First-principles data

Calculations on an O atom (bonded to 2 In, 1 Ga and 1 Zn; 3.34 Å from the defect) at an O vacancy holding one H (charge +1; as H on metal; the missing O was bonded to 1 In, 1 Ga and 1 Zn; nearest metals Ga at 2.0 Å, In at 2.3 Å, Zn at 2.5 Å, Ga at 2.8 Å and Ga at 3.2 Å) in amorphous InGaZnO4 (a-InGaZnO4) with HSE06 on r2SCAN geometries (remark: such values missed their lab check; a learned potential made the glass) yield a C_Q (e²qQ/h) of ¹⁷O of -2.13 MHz.